Calculated properties

ordered Cs0.5Rb0.5MgCl3 in No. 225 / HSE06 (remark: doubtful: it includes the strain energy of another functional's geometry) / energy of mixing from RbMgCl3 and CsMgCl3 in the Pm-3m structure: 1.130 meV/atom